First-principles data

* chromium nitride (P-6m2, no. 187), (11-20)-oriented surface, 4.0 Å film: PBE (remark: doubtful) DOS within ~0.2 eV of EF 0.920 states/eV per atom
* C49 titanium disilicide (Cmcm, no. 63), (100)-oriented surface, 3.5 Å film: r²SCAN DOS within ~0.2 eV of EF 1.047 states/eV per atom
* Fe2CoNi (P4/mmm, no. 123), (110)-oriented surface, 4.1 Å film: WC DOS within ~0.2 eV of EF 0.729 states/eV per atom, spin polarization around the Fermi energy -60.43 %, highest spin moment of any atom 2.985 Bohr magnetons
* hafnium nitride (P63/mmc, no. 194): PBEsol DOS within ~0.2 eV of EF 0.238 states/eV per atom, average band velocity magnitude at EF 7.359 10⁵ m/s